Computed values

r2SCAN+rVV10 run on 1 ML H(fcc)/Ru(0001), C atom (bonded to H and 2 C, and to 2 Ru of the surface) of intact adsorbed 3-hexyne, areal coverage of 0.99 per square nanometer (remark: at best metastable, as a reacted form is lower; a bond of the surface opens) finished: C-H bond distance = 1.13 Å, min. C-C bond distance = 1.40 Å, maximum C–C bond length = 1.52 Å, shortest C–Ru bond length to the surface = 2.25 Å, d_max(C–Ru_surf) = 2.52 Å, perpendicular height above the outermost heavy atom of the adsorbate-free substrate = 2.1 Å
r2SCAN+rVV10 run on amorphous Si3N4 with 4.3 NH2 and 4.3 NH per nm², C atom (bonded to H, 2 C and Mg; one of 6 alike) of intact adsorbed MgCp2, coverage 0.86 per nm² (remark: one small patch, and a learned potential made the glass; the surface is metastable, as it has a lower form; partly dissociated, with a bond stretched by over 18%) finished: C-H bond distance = 1.08 Å, internuclear distance of the carbon-carbon bond = 1.41 Å, C-Mg bond distance = 2.51 Å, perpendicular height above the outermost heavy atom of the adsorbate-free substrate = 2.0 Å
r2SCAN+rVV10 run on OH-terminated amorphous SiO2 (4.1 OH nm⁻²), C atom (in a molecule with no bond to the surface; bonded to 2 H, O and C) of intact adsorbed BuOH, areal coverage of 0.69 per square nanometer (remark: one small patch, and a learned potential made the glass; the surface is metastable, as it has a lower form) finished: C-H bond distance = 1.10 Å, C-O bond distance = 1.44 Å, internuclear distance of the carbon-carbon bond = 1.51 Å, perpendicular height above the outermost heavy atom of the adsorbate-free substrate = 0.4 Å
r2SCAN+rVV10 run on bare Ge(100), with buckled dimers (p(2×2)), C atom (in CH3; bonded to 3 H, and to Ge of the surface) of reacted GaMe3 (split into C2H6Ga (on Ge) and CH3 (on Ge)), coverage 0.78 per nm² (remark: other products may be lower) finished: C-H bond distance = 1.09 Å, adsorbate–surface C–Ge bond length = 1.97 Å, perpendicular height above the outermost heavy atom of the adsorbate-free substrate = 1.4 Å
r2SCAN+rVV10 run on bare Ir(111), C atom (in C2H6Ga; bonded to 3 H and Ga; one of 2 alike) of the adsorbed product of the step GaMe3 → GaMe2* + Me*, coverage 0.98 per nm² (remark: the product may have lower forms) finished: C-H bond distance = 1.09 Å, C-Ga bond distance = 1.99 Å, perpendicular height above the outermost heavy atom of the adsorbate-free substrate = 3.3 Å
r2SCAN+rVV10 run on clean NiSi(010) (Pnma setting, b the shortest axis), C atom (bonded to 3 H and N; one of 2 alike) of intact adsorbed SiMe3(NMe2), areal coverage of 0.89 per square nanometer (remark: the thin slab distorts; the surface is metastable, as it has a lower form) finished: C-H bond distance = 1.09 Å, C-N bond distance = 1.49 Å, perpendicular height above the outermost heavy atom of the adsorbate-free substrate = 2.4 Å
r2SCAN+rVV10 run on amorphous InGaZnO4 with 6.9 OH per nm², C atom (bonded to 3 H and N; one of 8 alike) of intact adsorbed Hf(NMe2)4, coverage 0.86 per nm² (remark: one small patch, and a learned potential made the glass; the surface is metastable, as it has a lower form) finished: C-H bond distance = 1.10 Å, C-N bond distance = 1.45 Å, perpendicular height above the outermost heavy atom of the adsorbate-free substrate = 3.8 Å
r2SCAN+rVV10 run on bare Mo(110), C atom (bonded to H and 2 C, and to Mo of the surface; C-C 1.45 Å, C-surface Mo 2.20 Å; one of 3 alike) of intact adsorbed aniline, coverage 0.89 per nm² finished: C-H bond distance = 1.09 Å, perpendicular height above the outermost heavy atom of the adsorbate-free substrate = 2.3 Å
r2SCAN+rVV10 run on hydroxylated (-111) surface of monoclinic HfO2 with 2.3 terminal and 2.3 bridging OH groups per nm², C atom (in C9H17HfN2; bonded to 3 H and N; one of 4 alike) of the adsorbed product of the step O-H* + HfCp(NMe2)3 → O-Hf(C5H5)(NMe2)2* + HNMe2, areal coverage of 0.76 per square nanometer (remark: the product may have lower forms) finished: C-H bond distance = 1.09 Å, C-N bond distance = 1.48 Å, perpendicular height above the outermost heavy atom of the adsorbate-free substrate = 1.2 Å
r2SCAN+rVV10 run on TiN(111), with a full layer of O in the places of the next N, and H on one O in three, C atom (bonded to H, O and C, and to Ti of the surface) of intact adsorbed benzaldehyde, coverage 1.08 per nm² (remark: an idealized termination; a bond of the surface opens) finished: C-H bond distance = 1.09 Å, C-O bond distance = 1.38 Å, internuclear distance of the carbon-carbon bond = 1.46 Å, adsorbate–surface C–Ti bond length = 2.06 Å, perpendicular height above the outermost heavy atom of the adsorbate-free substrate = 2.7 Å
r2SCAN+rVV10 run on clean NiAl(110) surface, C atom (bonded to H and 2 C, and to Ni of the surface; one of 4 alike) of intact adsorbed CpH, areal coverage of 1.08 per square nanometer finished: C-H bond distance = 1.08 Å, min. C-C bond distance = 1.43 Å, maximum C–C bond length = 1.53 Å, adsorbate–surface C–Ni bond length = 2.08 Å, perpendicular height above the outermost heavy atom of the adsorbate-free substrate = 2.0 Å
r2SCAN+rVV10 run on clean (111) surface of aluminum, C atom (bonded to H and 2 C; one of 3 alike) of intact adsorbed pyridine, areal coverage of 0.91 per square nanometer finished: C-H bond distance = 1.08 Å, min. C-C bond distance = 1.38 Å, maximum C–C bond length = 1.39 Å, perpendicular height above the outermost heavy atom of the adsorbate-free substrate = 4.5 Å
r2SCAN+rVV10 run on gaseous dimethylcadmium (CdMe2), C atom (bonded to 3 H and Cd; one of 2 alike), free molecule finished: C-H bond distance = 1.09 Å, C-Cd bond distance = 2.11 Å
r2SCAN+rVV10 run on clean (110) surface of tungsten, C atom (bonded to H and 2 C, and to 2 W of the surface; C-C 1.48 to 1.52 Å, C-surface W 2.29 to 2.49 Å) of intact adsorbed RuCp2, areal coverage of 0.88 per square nanometer (remark: partly dissociated, with a bond stretched by over 18%) finished: C-H bond distance = 1.18 Å, perpendicular height above the outermost heavy atom of the adsorbate-free substrate = 1.9 Å
r2SCAN+rVV10 run on Al2O3(0001) (α phase, clean surface), C atom (bonded to 2 H and 2 C) of intact adsorbed EtCOOH, areal coverage of 0.73 per square nanometer (remark: at best metastable, as a reacted form is lower) finished: C-H bond distance = 1.09 Å, min. C-C bond distance = 1.48 Å, maximum C–C bond length = 1.54 Å, perpendicular height above the outermost heavy atom of the adsorbate-free substrate = 2.8 Å
r2SCAN+rVV10 run on clean (0001) surface of cobalt, C atom (bonded to H and 2 O) of intact adsorbed HCOOH, areal coverage of 1.19 per square nanometer finished: C-H bond distance = 1.09 Å, distance from C to its nearest bonded O neighbour = 1.23 Å, length of the longest carbon–oxygen bond = 1.30 Å, perpendicular height above the outermost heavy atom of the adsorbate-free substrate = 3.1 Å
r2SCAN+rVV10 run on gaseous tris(isopropylcyclopentadienyl)lanthanum (La(iPrCp)3), C atom (bonded to H, 2 C and La; C-C 1.41 Å, C-La 2.83 Å; one of 6 alike), free molecule finished: C-H bond distance = 1.08 Å
r2SCAN+rVV10 run on bare Cu(111), C atom (bonded to H and 2 C, and to Cu of the surface; one of 4 alike) of intact adsorbed CpH, coverage 1.14 per nm² finished: C-H bond distance = 1.08 Å, min. C-C bond distance = 1.40 Å, maximum C–C bond length = 1.51 Å, adsorbate–surface C–Cu bond length = 2.20 Å, perpendicular height above the outermost heavy atom of the adsorbate-free substrate = 2.3 Å
r2SCAN+rVV10 run on (2×1)-reconstructed Si(100) surface with each dimer atom capped by one H, C atom (in C7H7O; bonded to 2 H, O and C) of reacted benzaldehyde (turned into C7H7O (with H from the slab, on Si)), areal coverage of 0.85 per square nanometer (remark: other products may be lower) finished: C-H bond distance = 1.10 Å, C-O bond distance = 1.42 Å, internuclear distance of the carbon-carbon bond = 1.50 Å, perpendicular height above the outermost heavy atom of the adsorbate-free substrate = 2.1 Å